| Crystal | Space group | Case | Theory | Remark | Result |
|---|---|---|---|---|---|
| Mg2Ir3Zn3 (010) surface | Amm2 | d_slab = 5.9 Å | DFT-PBEsol | - | calculated E_gap 0.00 eV |
| PdTeI2 | P2_1/m | - | r²SCAN+D3(BJ) | - | unit cell dimension a 7.005 angstrom; b-axis lattice constant 4.027 angstrom; c 9.344 angstrom; ρ 6.580 g/cm^3; average nearest-neighbor distance 2.787 angstrom; mean Te–neighbor distance (3 nearest neighbors) 2.685 angstrom |
| Sr4Ag4TeS3Br4 | I4mm | - | DFT-PBEsol | - | average electron effective mass 0.22 m0 |
| Cu2ZnGeTe4 | I-42m | Re substituting for Ge, 1 in 5 | DFT-r2SCAN | - | ΔE_sub 2.34 eV |
| TiRuRhZn | P4mm | neutral Ti vacancy, 32-atom cell | DFT-HSE06 | - | D(E) averaged from about 0.4 eV below to about 0.4 eV above E_F 0.408 states/eV per atom |
| BaPdGe3 | - | (100) slab, t ≈ 9 Å, outermost Pd atoms replaced with Pt | BLYP | - | vacuum work function 3.46 eV |
| Ni3Sb2As2 | P21/c | (010) surface, 12.7 Å film | DFT-HSE06 | - | D(E) averaged from about 0.2 eV below to about 0.2 eV above E_F 0.401 states/eV per atom |
| KNaPtTe2 | Cmc2_1 | Cl-for-Te substitution (7-fold site), sublattice concentration 1/12 | DFT-HSE06 | doubtful: a hybrid seldom loses a moment, so this one has probably kept a false state from its start | calculated width of the largest electronic gap close to E_F 1.055 eV; calculated energy gap between occupied and unoccupied states 0.000 eV; total magnetic moment per cell 0.000 Bohr magnetons; largest atomic spin magnetic moment 0.000 Bohr magnetons |
| Sr2AgGeSi2 | Fmmm | neutral interstitial O atom, 24-atom simulation cell | DFT (LDA) | doubtful: the average over energy may be far from the value at the Fermi level itself, and can even change the other way | D(E) averaged from about 0.4 eV below to about 0.4 eV above E_F 0.270 states/eV per atom |
| TaIrZn2 | I-4m2 | neutral Ta-on-Ir antisite defect, 32-atom simulation cell | DFT-r2SCAN | - | mean outward displacement of first-shell atoms from the defect site 0.018 angstrom; maximum host-atom displacement 0.127 angstrom |
| fluorite protactinium dioxide (110) surface | - | d_slab = 7.6 Å | HISS | doubtful: it includes the strain energy of another functional's geometry | surface energy 1.38 J m⁻² |
| V4InC2Sb | P-6m2 | - | PET-OMAD-S (machine-learned potential) | - | heat of formation -0.40 eV per atom |
| MgAu5As | P4/mmm | neutral Mg-site vacancy, 28-atom simulation cell | DFT-r2SCAN | - | mean outward displacement of first-shell atoms from the defect site -0.035 angstrom; maximum host-atom displacement 0.043 angstrom |
| SrPtAs | I41md | Ca substituting for Sr, 1 in 10 | DFT-r2SCAN | - | D(E) averaged from about 0.4 eV below to about 0.4 eV above E_F 0.388 states/eV per atom |
| Zr5Ni2 | C2/c | - | WC | - | calculated E_gap 0.00 eV |
| Pd5Al3 | P63/mcm | - | DFT-r2SCAN | - | unit cell dimension a 7.217 angstrom; c 5.226 angstrom |